{"formula": "ScIBr", "sg": "P2_1/m", "case": "2D sheet, 3 layers", "xc": "r2SCAN+D3(BJ)", "remark": "doubtful: the cells may differ in a second way, such as a distortion that only some of them made, so their differences needn't come from the stated change", "density of states N(E) averaged over approximately EF ± 0.2 eV [states/eV per atom]": 0.702}
{"formula": "TaAlSeS3", "sg": "C2/m", "xc": "HSE06+D3(BJ)", "remark": "doubtful", "calculated band gap [eV]": 0.31}
{"formula": "ordered Zr0.5Ti0.5Pd", "sg": "P4/mmm", "case": "(110) slab, 10.8 Å film", "xc": "PBEsol", "density of states N(E) averaged over approximately EF ± 0.2 eV [states/eV per atom]": 1.079}
{"formula": "VY2AsO8", "sg": "I-4m2", "case": "(100) slab, 10.6 Å film", "xc": "r2SCAN", "electron affinity χ [eV]": 4.20}
{"formula": "Bi2Ni2HfMg", "sg": "I-42d", "case": "(110) slab, 4.4 Å film", "xc": "r2SCAN", "surface energy σ [J m-2]": 1.11}
{"formula": "stannite SnHgCu2Se4", "case": "Cd substitutional on Cu, 1 in 8", "xc": "PET-OMAD-S (machine-learned potential)", "ΔE_sub [eV]": -0.34}
{"formula": "Th3P4-type La3Se4", "case": "Br substitutional on Se, 1 in 16", "xc": "PET-OMat-S (machine-learned potential)", "ΔE_sub [eV]": 0.70}
{"formula": "CuPdHf", "sg": "I4mm", "case": "(110) slab, 11.9 Å film", "xc": "HSE06", "calculated band gap [eV]": 0.00}